Calculated properties

r2SCAN predicts that the (110) surface of Sc4OsPt3 [Im-3m] has a surface energy of 1.59 J/m².

r2SCAN gives the (11-1) monoclinic CuNpTe2 surface [P2_1/c] a surface energy of 0.33 J/m².

r²SCAN+rVV10 gives the (11-20) surface of Zr6MnBi2 [P-62m] a surface energy of 1.54 J/m².

r²SCAN+rVV10 gives the (111) tetragonal Ba2OTe surface [P4/nmm] (remark: perhaps lowered by a distortion) a surface energy of 0.38 J/m².

r2SCAN predicts that the (20-21) surface of ZnTi3N2 [P63/mmc] has a surface energy of 1.85 J/m².

r2SCAN predicts that the (100) cubic ordered Ga0.75Al0.25Sb surface [P-43m] has a surface energy of 0.74 J/m².

r²SCAN+rVV10 gives the (102) tetragonal ordered Cd0.25Zn0.75S surface [I-42m] a surface energy of 0.65 J/m².

r2SCAN gives the (0001) trigonal Nb2CH surface [P3m1] a surface energy of 1.85 J/m².

r2SCAN predicts that the (201) monoclinic Sc2Hf3N4 surface [C2/m] has a surface energy of 1.95 J/m².

r²SCAN+rVV10 gives the (001) surface of ZnHPO4·H2O [P1] a surface energy of 0.35 J/m².

r²SCAN+rVV10 gives the (010) olivine-type LiScSiO4 surface (remark: may be polar) a surface energy of 1.71 J/m².

r2SCAN gives the (11-20) surface of Ti3TaCo8 [R3m] a surface energy of 2.62 J/m².